{"compound": "La3Y3TaNbO14", "space_group": "P1", "method": "GGA-PBE", "remark": "doubtful: it includes the strain energy of another functional's geometry", "mixing enthalpy with respect to Pm La3Y3Ta2O14 and Pm La3Y3Nb2O14 [meV atom⁻¹]": 0.013}